## InMgAsTe (space group Pmn21), light: sun, lifetime: 1, gap: HSE06, bands: semilocal
a photovoltaic cell's simulation (drift-diffusion, with HSE06's gap and AMSET on r2SCAN's bands) results
solar cell efficiency: 18.5 %
Voc (solar illumination): 0.82 V
I_sc per watt of incident sunlight: 284 mA/W
J–V curve fill factor under solar irradiation: 79 %

## SnAl2ZnAs4 (space group I-42m), light: sun, lifetime: 1, gap: HSE06, bands: hse06
a photovoltaic cell's simulation (drift-diffusion, with HSE06's gap and carriers and r2SCAN's spectrum) results
solar cell efficiency: 18.6 %
Voc (solar illumination): 0.87 V
I_sc per watt of incident sunlight: 268 mA/W
J–V curve fill factor under solar irradiation: 80 %

## Ga2LiSbSe2 (space group I-4m2), light: sun, lifetime: 1, gap: HSE06, bands: semilocal, shift: 0.8
a photovoltaic cell's simulation (drift-diffusion from r2SCAN+rVV10 and HSE06, with an input set by hand) results
remark: with an input set by hand
solar cell efficiency: 18.6 %
Voc (solar illumination): 0.92 V
I_sc per watt of incident sunlight: 251 mA/W
J–V curve fill factor under solar irradiation: 81 %

## In2HgTe3I2 (space group C2), light: sun, lifetime: 1, gap: HSE06, bands: semilocal
a photovoltaic cell's simulation (drift-diffusion, with HSE06's gap and AMSET on r2SCAN's bands) results
solar cell efficiency: 16.2 %
Voc (solar illumination): 1.02 V
I_sc per watt of incident sunlight: 195 mA/W
J–V curve fill factor under solar irradiation: 81 %